Computed values

* MgHfFe4 (#216): PBEsol+DMFT largest lasting moment of a d shell in the paramagnet 1.243 μB, largest instantaneous moment of a d shell 2.115 μB, mass enhancement of the quasiparticles 2.918
* Ga3PSb2 (#25): PET-OMat-S (machine-learned potential) mean lattice thermal conductivity at 300 K 10.93 W/(m K), mean lattice thermal conductivity at 300 K with a single isotope of each element 11.10 W/(m K)
* Hf2CdC (#166): PBEsol density of states within about 0.2 eV of the Fermi level 0.427 states/eV per atom
* K2Cd2OSe2 (C2/m): MACE-MPA-0 (machine-learned potential) elastic Debye temperature 183.9 K